First-principles data

Q: What does PBEsol on rescaled r2SCAN geometries give for a free-standing wire, 0.44 nm across and running along [110], of cubic Rh (rhodium) (space group Fm-3m, #225) (3-atom repeat unit) (remark: the relaxation wasn't fully converged)?
A: The largest atomic magnetic moment is 0.67 μB, the lowest atomic magnetic moment (negative if opposed to the largest) is 0.47 μB and the net sum of the atomic magnetic moments (per 3-atom cell) is 1.61 μB.

Q: What does r2SCAN on rescaled PBEsol geometries give for a free-standing wire, 0.73 nm across and running along [100], of cubic Co (cobalt) (space group Fm-3m, #225) (14-atom repeat unit)?
A: The largest atomic magnetic moment is 2.03 μB, the lowest atomic magnetic moment (negative if opposed to the largest) is 1.80 μB and the net sum of the atomic magnetic moments (per 14-atom cell) is 26.76 μB.

Task: estimate the PBEsol on rescaled r2SCAN geometries result for a freestanding 0.95-nm-thick (11-20)-oriented thin film of hexagonal Ru (ruthenium) (space group P6_3/mmc, #194) (thickness of 7 atomic planes) (remark: functionals differ widely on its moments).
Answer: largest atomic magnetic moment 0.20 μB, lowest atomic magnetic moment (negative if opposed to the largest) 0.01 μB and net sum of the atomic magnetic moments (per 14-atom cell) 0.90 μB

Task: estimate the RPBE on rescaled r2SCAN geometries result for a free-standing 1.09 nm thick (110) film of Ir (space group Fm-3m) (8 atomic layers) (remark: a lower magnetic state may have been missed; functionals differ widely on its moments).
Answer: largest atomic magnetic moment 0.00 μB

Task: estimate the RPBE on rescaled r2SCAN geometries result for a free-standing wire, 0.63 nm across and running along [111], of cubic TiN (titanium nitride) (space group Fm-3m, #225) (24-atom Ti12N12 repeat unit).
Answer: largest atomic magnetic moment 0.33 μB, lowest atomic magnetic moment (negative if opposed to the largest) -0.02 μB and net sum of the atomic magnetic moments (per 24-atom cell) 1.77 μB

Q: What does RPBE on rescaled r2SCAN geometries give for a freestanding 1.48-nm-thick (110)-oriented thin film of cubic RuAl (ruthenium aluminide) (space group Pm-3m, #221) (thickness of 7 atomic planes) (remark: functionals differ widely on its moments)?
A: The largest atomic magnetic moment is 0.00 μB.

Q: What does DFT (r2SCAN) give for a freestanding 0.75-nm-thick (100)-oriented thin film of cubic IrAl (space group Pm-3m, #221) (5 atomic planes, top and bottom surfaces terminated by aluminum) (remark: magnetic here, unlike the bulk, perhaps spuriously)?
A: The largest atomic magnetic moment is 0.12 μB, the lowest atomic magnetic moment (negative if opposed to the largest) is -0.12 μB and the net sum of the atomic magnetic moments (per 5-atom cell) is 0.00 μB.

Q: What does RPBE on rescaled r2SCAN geometries give for a freestanding 1.77-nm-thick (001)-oriented thin film of tetragonal NbAs (niobium arsenide) (space group I4_1md, #109) (12 atomic layers thick, inequivalent surfaces, Nb termination on top)?
A: The largest atomic magnetic moment is 1.04 μB, the lowest atomic magnetic moment (negative if opposed to the largest) is -0.03 μB and the net sum of the atomic magnetic moments (per 12-atom cell) is 1.06 μB.

Q: What does PBEsol on rescaled r2SCAN geometries give for a free-standing 1.16 nm diameter [10-10] nanowire of Os (space group P63/mmc) (36 atoms per repeat) (remark: functionals differ widely on its moments)?
A: The largest atomic magnetic moment is 0.00 μB.

Q: What does r2SCAN on rescaled PBEsol geometries give for a free-standing 1.84 nm thick (100) film of CoAl (space group Pm-3m) (13 atomic layers, both faces Al-terminated)?
A: The largest atomic magnetic moment is 0.75 μB, the lowest atomic magnetic moment (negative if opposed to the largest) is -0.01 μB and the net sum of the atomic magnetic moments (per 13-atom cell) is 2.09 μB.

Q: What does RPBE on rescaled r2SCAN geometries give for a freestanding 0.66-nm-thick (100)-oriented thin film of cubic CoSi (cobalt monosilicide) (space group P2_13, #198) (12 atomic planes, top and bottom both Co/Si-terminated, each 0.87 Å from the next Co/Si layer inward as cut, ordered overlayer of 5.2 N adatoms per nm² on the upper surface) (remark: functionals differ widely on its moments)?
A: The largest atomic magnetic moment is 0.53 μB, the lowest atomic magnetic moment (negative if opposed to the largest) is -0.02 μB and the net sum of the atomic magnetic moments (per 13-atom cell) is 1.38 μB.

Q: What does RPBE on rescaled r2SCAN geometries give for a free-standing 1.58 nm diameter [2-1-10] nanowire of MoP (space group P-6m2) (44 atoms per repeat, as Mo22P22) (remark: functionals differ widely on its moments)?
A: The largest atomic magnetic moment is 0.40 μB, the lowest atomic magnetic moment (negative if opposed to the largest) is -0.29 μB and the net sum of the atomic magnetic moments (per 44-atom cell) is 0.23 μB.

Task: estimate the RPBE on rescaled r2SCAN geometries result for a free-standing 1.21 nm diameter [100] nanowire of NbP (space group I41md) (24 atoms per repeat, as Nb12P12).
Answer: largest atomic magnetic moment 0.64 μB, lowest atomic magnetic moment (negative if opposed to the largest) -0.27 μB and net sum of the atomic magnetic moments (per 24-atom cell) 1.43 μB